We ran r2SCAN+U on KMnMoF6 in Pmmm and found that its computed band gap E$_g$ is 3.88 eV.

We ran HSE06 on Cs$_3$BiCl$_6$ in P2$_1$/c, no. 14 and found that its computed band gap E$_g$ is 5.06 eV.

When Sc(OH)F$_2$ in Pmc2$_1$, no. 26 is calculated with HSE06, the computed band gap E$_g$ is 7.39 eV.

We ran HSE06 on YAc$_3$Te$_6$ in P2$_1$/m, no. 11 and found that its computed band gap E$_g$ is 0.84 eV.

We ran PBE on Cs$_2$RbGdI$_6$ in R3, no. 146 and found that its computed band gap E$_g$ is 1.65 eV.

We ran HSE06 on MnAlSb$_2$O$_6$ in P1, no. 1 and found that its computed band gap E$_g$ is 2.67 eV.

When Ba$_4$CdS$_5$ in R$\bar{3}$m, no. 166 is calculated with HSE06, the computed band gap E$_g$ is 3.04 eV.

We ran PBE on MgHg$_2$ in Pnma, no. 62 and found that its computed band gap E$_g$ is 0.00 eV. In the lab, MgHg2 (tI6 (MoSi2), I4/mmm) shows a band gap of 0 eV (a metal, no gap).